{"compound": "In-Ga-Zn oxide (amorphous, 3:1:1 metal atomic ratio)", "system": "O atom (bonded to 2 In and 1 Ga; 3.43 Å from the defect) at interstitial H (charge +1; as a hydroxyl; nearest metals Zn at 2.4 Å, In at 2.6 Å, In at 2.7 Å, In at 2.8 Å and In at 3.4 Å)", "method": "r2SCAN", "remark": "such values missed their lab check; a learned potential made the glass", "¹⁷O C_Q [MHz]": 5.24, "EFG asymmetry parameter η": 0.60}
{"compound": "amorphous In-Zn-O with In:Zn = 5:1", "system": "O atom (bonded to 3 In and 1 Zn at 2.07 to 2.21 Å), defect-free, quenched sample 6", "method": "r2SCAN", "remark": "such values missed their lab check; a learned potential made the glass", "¹⁷O C_Q [MHz]": 2.86, "EFG asymmetry parameter η": 0.41}
{"compound": "amorphous Ga-Zn oxide (Ga:Zn = 5:1)", "system": "O atom (bonded to 2 Ga and 1 Zn; to 3 Ga and 1 Zn without the defect; 3.21 Å from the defect) at interstitial H (charge -1; as H on metal; nearest metals Zn at 1.7 Å, Ga at 1.7 Å, Ga at 2.6 Å, Ga at 2.6 Å and Ga at 3.3 Å)", "method": "r2SCAN", "remark": "such values missed their lab check; a learned potential made the glass; usually not the lowest form at this charge", "¹⁷O C_Q [MHz]": -2.79, "EFG asymmetry parameter η": 0.73}
{"compound": "amorphous Ga-Zn-O with Ga:Zn = 2:1", "system": "O atom (neighbours Ga at 1.90 Å (which has 4 O), Ga at 1.90 Å (4 O), Ga at 2.01 Å (5 O), Zn at 2.22 Å (5 O); 2.72 Å from the defect) at an O vacancy (charge +2; the missing O was bonded to 2 Ga and 1 Zn; nearest metals Zn at 2.4 Å, Ga at 2.5 Å, Ga at 2.8 Å, Ga at 2.9 Å and Zn at 3.3 Å)", "method": "LAK on r²SCAN geometries", "remark": "such values missed their lab check; a learned potential made the glass", "¹⁷O C_Q [MHz]": 4.32, "EFG asymmetry parameter η": 0.35}
{"compound": "amorphous In-Ga oxide (In:Ga = 1:2)", "system": "O atom (bonded to 2 In and 1 Ga at 1.84 to 2.12 Å), defect-free, quenched sample 3", "method": "r2SCAN", "remark": "such values missed their lab check; a learned potential made the glass", "¹⁷O C_Q [MHz]": 4.34, "EFG asymmetry parameter η": 0.25}
{"compound": "amorphous In-Ga-Zn oxide (In:Ga:Zn = 2:3:1)", "system": "O atom (bonded to 2 Ga and 1 Zn; 3.91 Å from the defect) at an O vacancy (charge 0; the missing O was bonded to 2 In, 1 Ga and 1 Zn; nearest metals Zn at 1.6 Å, Ga at 1.7 Å, In at 2.4 Å, In at 2.6 Å and In at 3.5 Å)", "method": "HSE06 on r²SCAN geometries", "remark": "such values missed their lab check; a learned potential made the glass", "¹⁷O C_Q [MHz]": 4.36}
{"compound": "amorphous In-Zn-O with In:Zn = 1:3", "system": "O atom (bonded to 4 In at 2.11 to 2.24 Å), defect-free, quenched sample 6", "method": "HSE06 on r²SCAN geometries", "remark": "such values missed their lab check; a learned potential made the glass", "¹⁷O C_Q [MHz]": 2.36}
{"compound": "amorphous Ga-Zn-O with Ga:Zn = 1:1", "system": "O atom (bonded to 2 Ga and 2 Zn; 3.24 Å from the defect) at an O vacancy holding one H (charge +1; as H on metal; the missing O was bonded to 2 Ga and 1 Zn; nearest metals Ga at 1.8 Å, Zn at 2.1 Å, Ga at 2.8 Å, Zn at 2.9 Å and Ga at 3.2 Å)", "method": "HSE06 on r²SCAN geometries", "remark": "such values missed their lab check; a learned potential made the glass", "¹⁷O C_Q [MHz]": 3.96}
{"compound": "amorphous In-Ga-Zn oxide (In:Ga:Zn = 3:2:1)", "system": "O atom (bonded to 1 In and 2 Ga; to 2 In and 2 Ga without the defect; 2.32 Å from the defect) at an O vacancy holding two H (charge 0; as two H on metals; the missing O was bonded to 2 In, 1 Ga and 1 Zn; nearest metals Zn at 1.7 Å, Ga at 2.0 Å, In at 2.8 Å, In at 2.8 Å and In at 3.2 Å)", "method": "LAK on r²SCAN geometries", "remark": "such values missed their lab check; a learned potential made the glass; includes a lasting rearrangement of the glass", "¹⁷O C_Q [MHz]": 3.62}
{"compound": "In-Ga-Zn oxide (amorphous, 2:1:2 metal atomic ratio)", "system": "O atom (bonded to 2 In and 1 Zn; 3.21 Å from the defect) at interstitial H (charge -1; as H on metal; nearest metals Zn at 1.7 Å, Ga at 2.0 Å, Zn at 2.0 Å, Ga at 3.1 Å and Zn at 3.2 Å)", "method": "HSE06 on r²SCAN geometries", "remark": "such values missed their lab check; a learned potential made the glass; usually not the lowest form at this charge", "¹⁷O C_Q [MHz]": 4.38}
{"compound": "In-Ga-Zn oxide (amorphous, 1:4:1 metal atomic ratio)", "system": "O atom (bonded to 1 In, 1 Ga and 1 Zn; 2.78 Å from the defect) at an O vacancy holding one H (charge -1; as H on metal; the missing O was bonded to 1 In and 2 Ga; nearest metals In at 1.8 Å, Ga at 1.8 Å, Ga at 2.4 Å, Ga at 3.2 Å and Ga at 3.3 Å)", "method": "r2SCAN", "remark": "such values missed their lab check; a learned potential made the glass; metals trap two of the electrons, and in HSE06 such forms are almost never as stable as charge +1", "¹⁷O C_Q [MHz]": 5.72, "EFG asymmetry parameter η": 0.54}
{"compound": "amorphous In-Ga-O with In:Ga = 1:5", "system": "O atom (bonded to 1 In and 2 Ga at 1.81 to 2.20 Å), defect-free, quenched sample 8", "method": "r2SCAN", "remark": "such values missed their lab check; a learned potential made the glass", "¹⁷O C_Q [MHz]": 5.00, "EFG asymmetry parameter η": 0.72}
{"compound": "amorphous Ga-Zn-O with Ga:Zn = 1:2", "system": "O atom (bonded to 2 Ga and 1 Zn at 1.83 to 2.11 Å), defect-free, quenched sample 5", "method": "r2SCAN", "remark": "such values missed their lab check; a learned potential made the glass", "¹⁷O C_Q [MHz]": 4.65, "EFG asymmetry parameter η": 0.58}
{"compound": "amorphous InGaZnO4 (cooled at 3 K/ps)", "system": "O atom (bonded to 1 In, 1 Ga and 2 Zn; 2.90 Å from the defect) at an O vacancy holding one H (charge +1; as H on metal; the missing O was bonded to 1 In, 1 Ga and 1 Zn; nearest metals Ga at 1.9 Å, Zn at 1.9 Å, In at 2.2 Å, Ga at 3.5 Å and Ga at 3.5 Å)", "method": "LAK on r²SCAN geometries", "remark": "such values missed their lab check; a learned potential made the glass", "¹⁷O C_Q [MHz]": -1.21}
{"compound": "amorphous In-Ga-O with In:Ga = 1:1", "system": "O atom (bonded to 2 In and 1 Ga; 3.59 Å from the defect) at interstitial H (charge +1; as a hydroxyl; nearest metals Ga at 2.4 Å, Ga at 2.5 Å, Ga at 2.5 Å, Ga at 2.6 Å and In at 3.2 Å)", "method": "r2SCAN", "remark": "such values missed their lab check; a learned potential made the glass", "¹⁷O C_Q [MHz]": 3.51, "EFG asymmetry parameter η": 0.24}
{"compound": "amorphous In-Ga-Zn oxide (In:Ga:Zn = 2:1:1)", "system": "O atom (bonded to 4 In; 3.72 Å from the defect) at interstitial H (charge +1; as a hydroxyl; nearest metals Zn at 2.5 Å, In at 2.5 Å, Ga at 2.7 Å, In at 2.7 Å and In at 2.9 Å)", "method": "r2SCAN", "remark": "such values missed their lab check; a learned potential made the glass; includes a lasting rearrangement of the glass", "¹⁷O C_Q [MHz]": -3.30, "EFG asymmetry parameter η": 0.44}
{"compound": "amorphous In-Ga-Zn oxide (In:Ga:Zn = 10:1:1)", "system": "O atom (bonded to 4 In; 3.34 Å from the defect) at an O vacancy holding one H (charge +1; as H on metal; the missing O was bonded to 3 In and 1 Ga; nearest metals Ga at 1.9 Å, In at 2.3 Å, In at 2.5 Å, In at 2.8 Å and In at 3.5 Å)", "method": "LAK on r²SCAN geometries", "remark": "such values missed their lab check; a learned potential made the glass", "¹⁷O C_Q [MHz]": 3.41}
{"compound": "amorphous Ga₂O₃", "system": "O atom (bonded to 3 Ga; 2.76 Å from the defect) at interstitial H (charge -1; as H on metal; nearest metals Ga at 1.6 Å, Ga at 1.9 Å, Ga at 2.9 Å, Ga at 3.0 Å and Ga at 3.4 Å)", "method": "LAK on r²SCAN geometries", "remark": "such values missed their lab check; a learned potential made the glass; usually not the lowest form at this charge; includes a lasting rearrangement of the glass", "¹⁷O C_Q [MHz]": 3.54}
{"compound": "amorphous In-Zn-O with In:Zn = 1:1", "system": "O atom (bonded to 1 In and 3 Zn; 3.73 Å from the defect) at interstitial H (charge -1; as a hydroxyl; nearest metals In at 2.6 Å, Zn at 2.6 Å, In at 2.6 Å, In at 2.9 Å and Zn at 2.9 Å)", "method": "HSE06 on r²SCAN geometries", "remark": "such values missed their lab check; a learned potential made the glass; metals trap two of the electrons, and in HSE06 such forms are almost never as stable as charge +1; includes a lasting rearrangement of the glass", "¹⁷O C_Q [MHz]": 3.77}
{"compound": "amorphous In-Zn oxide (In:Zn = 2:1)", "system": "O atom (bonded to 3 In and 1 Zn at 2.10 to 2.19 Å), defect-free, quenched sample 5", "method": "r2SCAN", "remark": "such values missed their lab check; a learned potential made the glass", "¹⁷O C_Q [MHz]": 2.14, "EFG asymmetry parameter η": 0.32}
{"compound": "amorphous In-Zn-O with In:Zn = 1:5", "system": "O atom (bonded to 1 In and 3 Zn; 3.29 Å from the defect) at an O vacancy (charge 0; the missing O was bonded to 1 In and 3 Zn; nearest metals Zn at 1.7 Å, In at 1.8 Å, Zn at 2.1 Å, Zn at 2.2 Å and Zn at 3.2 Å)", "method": "r2SCAN", "remark": "such values missed their lab check; a learned potential made the glass; includes a lasting rearrangement of the glass", "¹⁷O C_Q [MHz]": -1.93, "EFG asymmetry parameter η": 0.27}
{"compound": "In-Ga-Zn oxide (amorphous, 1:3:2 metal atomic ratio)", "system": "O atom (bonded to 2 Ga; 3.28 Å from the defect) at an O vacancy holding one H (charge +1; as H on metal; the missing O was bonded to 2 In and 1 Ga; nearest metals In at 1.9 Å, In at 2.1 Å, Ga at 2.8 Å, Zn at 3.3 Å and Ga at 3.4 Å)", "method": "HSE06 on r²SCAN geometries", "remark": "such values missed their lab check; a learned potential made the glass", "¹⁷O C_Q [MHz]": -5.26}
{"compound": "amorphous In-Ga-O with In:Ga = 3:1", "system": "O atom (bonded to 2 In and 1 Ga; 2.73 Å from the defect) at interstitial H (charge -1; as H on metal; nearest metals Ga at 1.7 Å, In at 2.3 Å, Ga at 2.9 Å, Ga at 3.2 Å and In at 3.3 Å)", "method": "r2SCAN", "remark": "such values missed their lab check; a learned potential made the glass; usually not the lowest form at this charge", "¹⁷O C_Q [MHz]": 5.20, "EFG asymmetry parameter η": 0.42}
{"compound": "amorphous In₂O₃", "system": "O atom (bonded to 4 In; 2.75 Å from the defect) at interstitial H (charge -1; as H on metal; nearest metals In at 1.9 Å, In at 2.1 Å, In at 2.9 Å, In at 3.3 Å and In at 3.4 Å)", "method": "r2SCAN", "remark": "such values missed their lab check; a learned potential made the glass; usually not the lowest form at this charge", "¹⁷O C_Q [MHz]": 1.97, "EFG asymmetry parameter η": 0.47}
{"compound": "amorphous Ga-Zn-O with Ga:Zn = 1:5", "system": "O atom (bonded to 1 Ga and 3 Zn; 2.81 Å from the defect) at an O vacancy holding one H (charge -1; as H on metal; the missing O was bonded to 1 Ga and 3 Zn; nearest metals Ga at 1.7 Å, Zn at 1.8 Å, Zn at 2.3 Å, Zn at 2.6 Å and Zn at 3.1 Å)", "method": "r2SCAN", "remark": "such values missed their lab check; a learned potential made the glass; it may ionize in a larger cell; metals trap two of the electrons, and in HSE06 such forms are almost never as stable as charge +1", "¹⁷O C_Q [MHz]": 2.54, "EFG asymmetry parameter η": 0.88}
{"compound": "amorphous In-Ga oxide (In:Ga = 2:1)", "system": "O atom (bonded to 2 In and 2 Ga; 3.48 Å from the defect) at interstitial H (charge -1; as a hydroxyl; nearest metals In at 2.5 Å, In at 2.6 Å, In at 2.7 Å, Ga at 2.8 Å and Ga at 3.1 Å)", "method": "HSE06 on r²SCAN geometries", "remark": "such values missed their lab check; a learned potential made the glass; metals trap two of the electrons, and in HSE06 such forms are almost never as stable as charge +1; includes a lasting rearrangement of the glass", "¹⁷O C_Q [MHz]": 1.62}
{"compound": "In-Ga-Zn oxide (amorphous, 1:3:6 metal atomic ratio)", "system": "O atom (bonded to 1 Ga and 3 Zn; 3.99 Å from the defect) at interstitial H (charge -1; as a hydroxyl; nearest metals Zn at 2.4 Å, Ga at 2.4 Å, Zn at 2.5 Å, Zn at 2.6 Å and Ga at 2.6 Å)", "method": "r2SCAN", "remark": "such values missed their lab check; a learned potential made the glass; metals trap two of the electrons, and in HSE06 such forms are almost never as stable as charge +1; includes a lasting rearrangement of the glass", "¹⁷O C_Q [MHz]": 2.44, "EFG asymmetry parameter η": 0.06}
{"compound": "amorphous In-Zn oxide (In:Zn = 1:2)", "system": "O atom (bonded to 4 Zn; 3.54 Å from the defect) at an O vacancy (charge +2; the missing O was bonded to 3 Zn; nearest metals Zn at 2.1 Å, Zn at 2.2 Å, Zn at 2.8 Å, Zn at 2.8 Å and Zn at 3.2 Å)", "method": "r2SCAN", "remark": "such values missed their lab check; a learned potential made the glass", "¹⁷O C_Q [MHz]": 2.34, "EFG asymmetry parameter η": 0.76}
{"compound": "In-Ga-Zn oxide (amorphous, 1:1:2 metal atomic ratio)", "system": "O atom (bonded to 1 In, 1 Ga and 2 Zn; 2.98 Å from the defect) at an O vacancy holding one H (charge -1; as H on metal; the missing O was bonded to 2 In and 2 Zn; nearest metals Zn at 1.9 Å, In at 2.1 Å, Zn at 2.7 Å, In at 3.0 Å and Ga at 3.2 Å)", "method": "r2SCAN", "remark": "such values missed their lab check; a learned potential made the glass; metals trap two of the electrons, and in HSE06 such forms are almost never as stable as charge +1", "¹⁷O C_Q [MHz]": -2.19, "EFG asymmetry parameter η": 0.71}
{"compound": "amorphous In-Ga-Zn oxide (In:Ga:Zn = 2:1:3)", "system": "O atom (bonded to 1 In and 3 Zn; 2.86 Å from the defect) at an O vacancy (charge +2; the missing O was bonded to 1 In, 1 Ga and 2 Zn; nearest metals Zn at 2.1 Å, Zn at 2.3 Å, In at 2.4 Å, Ga at 2.4 Å and Zn at 3.3 Å)", "method": "r2SCAN", "remark": "such values missed their lab check; a learned potential made the glass", "¹⁷O C_Q [MHz]": 2.24, "EFG asymmetry parameter η": 0.51}
{"compound": "In-Ga-Zn oxide (amorphous, 5:1:6 metal atomic ratio)", "system": "O atom (of a hydroxyl; neighbours Zn at 1.98 Å (which has 4 O), Zn at 2.00 Å (4 O), In at 2.20 Å (5 O); H at 1.007 Å; 1.01 Å from the defect) at interstitial H (charge +1; as a hydroxyl; nearest metals Zn at 2.4 Å, Zn at 2.4 Å, In at 2.6 Å, Ga at 2.7 Å and In at 2.9 Å)", "method": "LAK on r²SCAN geometries", "remark": "such values missed their lab check; a learned potential made the glass", "¹⁷O C_Q [MHz]": -3.68, "EFG asymmetry parameter η": 0.60}
{"compound": "In-Ga-Zn oxide (amorphous, 1:1:4 metal atomic ratio)", "system": "O atom (bonded to 1 Ga and 3 Zn; 3.11 Å from the defect) at an O vacancy (charge 0; the missing O was bonded to 2 Ga and 2 Zn; nearest metals Ga at 1.5 Å, Ga at 1.6 Å, Zn at 2.5 Å, Zn at 2.8 Å and Zn at 3.3 Å)", "method": "LAK on r²SCAN geometries", "remark": "such values missed their lab check; a learned potential made the glass; includes a lasting rearrangement of the glass", "¹⁷O C_Q [MHz]": -2.08}